Simulation summary

## (11-20)-oriented rhombohedral CdZn2S2Se surface (space group R3m), 3.9 Å film
r²SCAN+D4 results
surface energy: 0.39 J/m²

## (11-20)-oriented trigonal SrBeAsH surface (space group P3m1), 7.9 Å film
DFT (LDA) results
remark: doubtful: it includes the strain energy of another functional's geometry
surface energy: 1.02 J/m²

## (110)-oriented tetragonal CaMgLa2 surface (space group P4mm), 7.8 Å film
MACE-MPA-0 (machine-learned potential) results
surface energy: 0.59 J/m²

## (11-20)-oriented hexagonal NiCu3 surface (space group P-6m2), 3.7 Å film
DFT (PBEsol) results
surface energy: 2.13 J/m²

## (10-10)-oriented trigonal Pb2Sn4S3Se3 surface (space group P-3m1), 10.8 Å film
DFT (LDA) results
remark: doubtful: it includes the strain energy of another functional's geometry
surface energy: 0.57 J/m²

## (100)-oriented tetragonal TiPdNiAu surface (space group I-4m2), 7.7 Å film
hybrid DFT (HSE06) results
remark: doubtful: it includes the strain energy of another functional's geometry
surface energy: 2.01 J/m²

## (100)-oriented tetragonal Ti2PdZn surface (space group I4/mmm), 7.7 Å film
DFT (PBEsol) results
surface energy: 1.86 J/m²

## (110)-oriented tetragonal RhCu5 surface (space group P4/mmm), 7.3 Å film
DFT (PBEsol) results
surface energy: 1.98 J/m²

## trigonal cesium hexafluoroplatinate(IV) (space group P-3m1), (10-10) surface plane, 10.7 Å film
DFT (LDA) results
surface energy: 0.32 J/m²

## (100)-oriented monoclinic In5P3As2 surface (space group C2), 9.4 Å film
SevenNet-l3i5+D3(BJ) (machine-learned potential) results
surface energy: 0.88 J/m²

## (11-20)-oriented rhombohedral SrIrZn2 surface (space group R-3m), 4.3 Å film
MS-B86bl results
remark: doubtful: it includes the strain energy of another functional's geometry
surface energy: 0.87 J/m²

## TiMo4 (space group R-3m), (0001) surface, 9.1 Å film
DFT (r2SCAN) results
surface energy: 2.92 J/m²

## TiNbSb (space group I4mm), (100) surface, 8.8 Å film
DFT (LDA) results
remark: doubtful: it includes the strain energy of another functional's geometry
surface energy: 2.00 J/m²

## (0001)-oriented rhombohedral AuCu2Sn4 surface (space group R-3m), 8.9 Å film
DFT (r2SCAN) results
surface energy: 0.69 J/m²

## Sr2AlBiO6 (space group I4/m), (100) surface, 11.1 Å film
MACE-MPA-0 (machine-learned potential) results
surface energy: 0.74 J/m²

## (100)-oriented tetragonal HfNiGe2 surface (space group P4/nmm), 5.7 Å film
HISS+SOC results
remark: doubtful: it includes the strain energy of another functional's geometry
surface energy: 1.94 J/m²

## (010)-oriented orthorhombic NbCo6Al5 surface (space group Cmmm), 18.3 Å film
DFT (PBEsol) results
surface energy: 2.05 J/m²

## HfRhPtIn (space group I-4m2), (100) surface, 8.4 Å film
hybrid DFT (HSE06) results
remark: doubtful: it includes the strain energy of another functional's geometry
surface energy: 1.78 J/m²

## (110)-oriented tetragonal La5AgIn4 surface (space group P4/mmm), 10.4 Å film
DFT (r2SCAN) results
surface energy: 0.76 J/m²

## (10-10)-oriented hexagonal Y3PtAu2In3 surface (space group P-62m), 19.9 Å film
r²SCAN+SOC results
remark: doubtful: it includes the strain energy of another functional's geometry
surface energy: 1.44 J/m²

## (100)-oriented tetragonal SrNiGa3 surface (space group I4mm), 6.4 Å film
PET-OMat-S (machine-learned potential) results
surface energy: 0.79 J/m²

## (100)-oriented tetragonal Mg4LaIr2 surface (space group P42/mnm), 8.4 Å film
BEEF-vdW results
remark: doubtful: it includes the strain energy of another functional's geometry
surface energy: 1.26 J/m²

## (110)-oriented tetragonal LaYAl2 surface (space group P4/mmm), 20.6 Å film
r²SCAN+rVV10 results
surface energy: 1.16 J/m²

## Cd2OSe (space group I-42d), (110) surface, 5.9 Å film
DFT (PBEsol) results
surface energy: 0.50 J/m²

## (100)-oriented tetragonal Mg2ZrRh surface (space group I4/mmm), 6.4 Å film
DFT (r2SCAN) results
surface energy: 1.31 J/m²

## (10-10)-oriented hexagonal WRh5 surface (space group P-62m), 4.1 Å film
r²SCAN+D3(BJ)-ATM+SOC results
remark: doubtful: it includes the strain energy of another functional's geometry
surface energy: 3.00 J/m²

## (010)-oriented orthorhombic Ni2MoGe3 surface (space group Pmc21), 8.8 Å film
DFT (PBEsol) results
surface energy: 2.50 J/m²

## (11-20)-oriented rhombohedral Ga2Al2NP3 surface (space group R3m), 3.7 Å film
r²SCAN+D3(BJ) results
surface energy: 0.63 J/m²

## (010)-oriented monoclinic AcLaS4 surface (space group Cm), 12.9 Å film
vdW-DF-cx results
remark: doubtful: it includes the strain energy of another functional's geometry
surface energy: 0.75 J/m²

## (0001)-oriented C40 chromium disilicide surface (space group P6222), 12.6 Å film
rSCAN results
remark: doubtful: it includes the strain energy of another functional's geometry
surface energy: 1.97 J/m²

## (010)-oriented monoclinic NaO2Br surface (space group P21/c), 11.3 Å film
r²SCAN+SOC results
remark: doubtful: it includes the strain energy of another functional's geometry
surface energy: 0.18 J/m²

## (11-20)-oriented trigonal MgPb2S2Se surface (space group P3m1), 8.1 Å film
WC results
remark: doubtful: it includes the strain energy of another functional's geometry
surface energy: 0.54 J/m²